DFT results

## MgGa2SnO6 (R3)
EV93 results
average high-frequency dielectric constant: 3.906
directionally averaged long-wavelength refractive index: 1.976
optical anisotropy Δn (n<sub>e</sub> − n<sub>o</sub>): -0.030

## Cs2Li4LaAcAs4 (C2/m, no. 12)
PBEsol results
remark: doubtful
average high-frequency dielectric constant: 9.226
directionally averaged long-wavelength refractive index: 3.038

## Cs<sub>2</sub>AuH<sub>5</sub> (I4mm)
PBEsol results
remark: doubtful
average high-frequency dielectric constant: 3.287
directionally averaged long-wavelength refractive index: 1.813

## Ba<sub>2</sub>P<sub>2</sub>O<sub>7</sub> (C2/m)
LDA results
average high-frequency dielectric constant: 2.799
directionally averaged long-wavelength refractive index: 1.673

## Cs<sub>2</sub>SrZn<sub>2</sub>Se<sub>3</sub>S (Cm)
r²SCAN results
average high-frequency dielectric constant: 4.421
directionally averaged long-wavelength refractive index: 2.103

## Ga2AsPS6Se2 (P1)
r²SCAN results
average high-frequency dielectric constant: 5.619
directionally averaged long-wavelength refractive index: 2.370

## PbNbNO2 (I4cm)
BLYP results
average high-frequency dielectric constant: 7.578
directionally averaged long-wavelength refractive index: 2.753

## Sr<sub>2</sub>HgO<sub>2</sub>Cl<sub>2</sub> (C2/m)
r2SCAN+D3(BJ) results
average high-frequency dielectric constant: 3.321
directionally averaged long-wavelength refractive index: 1.823

## Cs<sub>2</sub>SeF<sub>2</sub>Cl<sub>4</sub> (I4/mmm), uniaxial [110] strain of +1.5%
SG4 results
average high-frequency dielectric constant: 2.935
directionally averaged long-wavelength refractive index: 1.713

## Ba<sub>3</sub>SrAsSbBr<sub>2</sub> (Pm)
r²SCAN results
remark: doubtful
average high-frequency dielectric constant: 5.539
directionally averaged long-wavelength refractive index: 2.353

## KTlSe<sub>2</sub> (I4/mcm)
r²SCAN results
average high-frequency dielectric constant: 6.606
directionally averaged long-wavelength refractive index: 2.570

## Sr<sub>2</sub>ScIn<sub>3</sub>O<sub>8</sub> (Cm)
r2SCAN+D3(BJ)-ATM results
average high-frequency dielectric constant: 4.231
directionally averaged long-wavelength refractive index: 2.057

## Na<sub>2</sub>MgGeTe<sub>4</sub> (I-4)
PBEsol results
remark: doubtful
average high-frequency dielectric constant: 6.865
directionally averaged long-wavelength refractive index: 2.620

## PbLaKSeTe<sub>2</sub> (Cmcm)
PBEsol results
remark: doubtful
average high-frequency dielectric constant: 8.423
directionally averaged long-wavelength refractive index: 2.902

## Ag<sub>2</sub>ZnSiSe<sub>2</sub>S<sub>2</sub> (C2)
PBEsol results
remark: doubtful
average high-frequency dielectric constant: 7.755
directionally averaged long-wavelength refractive index: 2.785

## ordered Al<sub>0.5</sub>Ga<sub>0.5</sub>AsO<sub>4</sub> (I-4m2)
LDA results
average high-frequency dielectric constant: 4.016
directionally averaged long-wavelength refractive index: 2.004
optical anisotropy Δn (n<sub>e</sub> − n<sub>o</sub>): 0.170